Simulation summary

compound, symmetry, case, experimental value, method, remark, formation energy [eV/atom]
delta2-molybdenum mononitride, -, -, MoN (phase not stated): formation enthalpy -70 kJ/mol, LAK, doubtful: it includes the strain energy of another functional's geometry, -0.38
orthorhombic Ag3In3Sb2, Pmm2, -, -, PBE, -, 0.05
rhombohedral Fe4Pd, R-3m, -, -, MACE-MPA-0 (machine-learned potential), -, 0.06
trigonal ordered In0.625Ga0.375S, P3m1, -, -, MACE-MPA-0+D3(BJ) (machine-learned potential), -, -0.63
PbCaHf2O6, P4/mmm, -, -, PBE, doubtful: it includes the strain energy of another functional's geometry, -2.94
monoclinic ordered HfSe1.25Te0.75, Cm, "Cm ordering, 33% unlike pairs", -, PBE+D3(BJ), -, -1.13
K2Ag2SeTe, P4mm, -, -, PBEsol, -, -0.61
monoclinic Ga5AlN5As, Cm, -, -, PBEsol, -, -0.60
rhombohedral ordered Nb0.8Ta0.2N, R-3m, -, -, PET-OMat-S (machine-learned potential), -, -0.91
trigonal TaSnSe4, P-3m1, -, -, vdW-DF, doubtful: it includes the strain energy of another functional's geometry, -0.28
BaSr3F8, R-3m, -, -, WC, doubtful: it includes the strain energy of another functional's geometry, -4.08
Au3PTe4, I-42m, -, -, PET-OMat-S (machine-learned potential), -, 0.03
Na3SI, Pm-3m, started as Pm-3m, -, r2SCAN+D3(BJ), -, -1.41
V2Se2Te, -, ultrathin sheet, -, MACE-MPA-0 (machine-learned potential), -, -0.46
Rb2TlScCl6, Fm-3m, -, -, PBE, -, -1.88
TaSTe, P-6m2, -, -, LDA, doubtful: it includes the strain energy of another functional's geometry, -0.75